DFT results

trigonal Ag2GaAlO4 (space group P-3m1) / HSE06@PBE / computed electronic band gap 2.20 eV
MoTe2, isolated sheet / rev-vdW-DF2 / E_vac − E_CBM 4.00 eV
hexagonal Ti6BSi2 (space group P-62m) / DFT-PBE / ΔEf -0.66 eV per atom
hexagonal TaNb5C6 (space group P-62m) / DFT-r2SCAN / density of states within about 0.4 eV of the Fermi energy 0.414 states/eV per atom
Fe2Co2PdPtNi2 (space group R3m), 1 + 1 superlattice / DFT-r2SCAN / density of states within about 0.4 eV of the Fermi energy 1.067 states/eV per atom / spin polarization near the Fermi level -71.47 % / maximum atom-resolved spin moment 3.064 μ_B
In2Te3, sheet, two layers, turned 180°, Te over Te / PBEsol+D3 / work function Φ 5.34 eV
tetragonal SrBaHfSnO6 (space group P4mm), (1,1) superlattice / MS2 (remark: doubtful: it includes the strain energy of another functional's geometry) / ΔEf -3.01 eV per atom
monoclinic BaPBr (space group Cc) / DFT-r2SCAN (remark: doubtful) / electron band mass 0.27 mₑ
ZrAsBr, isolated sheet, 180°-twisted bilayer, As-on-Br stacking / HSE06@PBE (remark: doubtful) / ionization energy 5.04 eV
orthorhombic LaThZn4 (space group Pmma), (2,2) superlattice / DFT-r2SCAN / theoretical density 7.971 g/cm³ / avg. NN distance rNN 2.810 angstrom / lattice parameter a 7.916 angstrom / b lattice parameter 3.635 angstrom / c 9.157 angstrom / mean separation ⟨d⟩ between thorium and its 14 closest neighbors 3.258 angstrom
orthorhombic Y2Ir2MgAl (space group Pmma), (1,1) superlattice / DFT-PBE / density of states within about 0.4 eV of the Fermi energy 0.637 states/eV per atom
Ga2AlBN2As2 (space group Pc), 2 + 2 superlattice / DFT-r2SCAN (remark: doubtful: it includes the strain energy of another functional's geometry) / ΔEf -0.31 eV per atom